ZrGeSi₄N₈ (#160), (112̄0) plane strained biaxially by +2%, remaining dimensions unchanged by SevenNet-l3i5+D3(BJ) (machine-learned potential) → energy relative to the unstrained structure 13.01 meV atom⁻¹, ⟨σ∥⟩ (tension positive) 10.37 GPa
Ga₃P₂As (#156) by GGA-PBEsol (remark: doubtful) → me* 0.09 m₀